DFT results

D022 VPd3 in I4/mmm, #139
functional: PBEsol+DMFT
largest screened d-shell local moment in the paramagnetic phase: 1.097 μ_B
largest instantaneous d-shell magnetic moment: 2.222 μ_B
quasiparticle mass enhancement factor m*/mb: 1.853

Co2PdNi3 in P3m1, #156
functional: PBEsol+DMFT
largest screened d-shell local moment in the paramagnetic phase: 1.270 μ_B
largest instantaneous d-shell magnetic moment: 1.774 μ_B
quasiparticle mass enhancement factor m*/mb: 2.788